formula; system; method; remark; result
reaction ring-C6* → chain-C6* on Si-terminated tetragonal MoSi2(112); chain-C6: a chain of bare carbon atoms, ring-C6: a ring of bare carbon atoms; rev-vdW-DF2; "not checked against measurements; a pose that displaces a surface atom is lower"; energy of reaction with all species adsorbed separately -2.14 eV
unsupported (0001) slab of corundum-type α-Al2O3 (space group R-3c) containing 8 cation layers; indexed with a = 4.8 Å, b = 4.8 Å, c = 13.0 Å, coverage of 2 H2O per 20 Å² on each surface; PBEsol on r²SCAN+rVV10 geometries; the same calculation in r2SCAN+rVV10 missed its lab check; "specific surface energy (mean of both faces, relative to the crystal and free H2O at 0 K) -0.35 J/m²; ΔE per adsorbed H2O with respect to the clean film (negative when adsorption is favored) -1.345 eV"
amorphous In-Ga oxide (In:Ga = 1:1); "Ga atom (neighbours O at 1.79, 1.84 and 1.85 Å; H at 1.60 Å; nearest metal Ga at 2.98 Å; 1.6 Å from the defect) at an O vacancy holding one H (charge +1; as H on metal; the missing O was bonded to 2 In and 1 Ga; nearest metals Ga at 1.7 Å, In at 2.1 Å, In at 2.8 Å, Ga at 3.1 Å and Ga at 3.2 Å)"; r2SCAN; "such values missed their lab check; a learned potential made the glass"; "gallium-71 quadrupolar coupling C_Q 7.0 MHz; EFG asymmetry parameter η 0.50"
the gas-phase reaction CoCp(CO) + B(OH)(OSiH3)2 → CoH(OB(OSiH3)2)Cp(CO); "second reactant: a molecular model of boron's hydroxyl; surface modeled: silica"; r²SCAN-D4//ωB97X-D3(BJ); not checked against measurements; ΔH_rxn at 298 K -25.8 kJ mol⁻¹
otherwise H-covered Si(110); band of the Si-H stretch of SiH bonded to three Si (2 modes per cell) at the reacting site after the step SbH3(g) → SbH2* + H* (at two bonded surface atoms (bare Si and bare Si)), 1.3 nm² cell; rev-vdW-DF2; "not checked against measurements; the product may have lower forms"; I_IR per cell (E ⊥ surface) 15 km/mol
CHNH* → CNH* + H* on Si-terminated TiSi(210) (b < c < a); -; r²SCAN+rVV10//rev-vdW-DF2; the same calculation in rev-vdW-DF2 missed its lab check; activation energy from the adsorbed reactant 0.93 eV
a 6-atom Pd cluster on monolayer MoS2; lowest form found, unreacted with the surface; r²SCAN+rVV10; this method missed its lab check; "energy released per atom when isolated adatoms aggregate into the cluster (positive if exothermic) 0.31 eV; energy required to detach a single atom from the cluster onto the bare surface as an isolated adatom 0.51 eV; binding energy per atom relative to free atoms (positive = bound) 2.95 eV; energy cost of dividing into two surface-bound clusters with 4 and 2 atoms 0.80 eV; energy cost of dividing into two surface-bound clusters with 3 and 3 atoms 0.78 eV"
atomistic model 4 of SiO2 on the basal planes of 4H-SiC; "C dangling bond (backed by three C, a C on a Si site of the top layer) (charge +1; 1.2 Å into the 4H-SiC from the interface at the Si face (0001) of 4H-SiC; nearest its centre are C at 0.0 Å, C at 1.5 Å and C at 1.5 Å) in a stack"; PBEsol on HSE06 geometries; "atoms' shifts narrowly missed their lab check; one small model of the interface"; "initial-state shift in the 1s binding energy of one carbon atom caused by the defect centered 0.0 Å away 1.95 eV; defect-induced initial-state C 1s binding-energy shift averaged over 3 atoms 1.5 Å from the defect center 1.00 eV; defect-induced initial-state Si 2p binding-energy shift averaged over 2 atoms 2.7 Å from the defect center 0.81 eV; initial-state shift in the 2p binding energy of one silicon atom caused by the defect centered 2.8 Å away 0.80 eV; initial-state shift in the 1s binding energy of one carbon atom caused by the defect centered 2.8 Å away 0.57 eV; defect-induced initial-state Si 2p binding-energy shift averaged over 4 atoms 3.0 Å from the defect center 0.58 eV"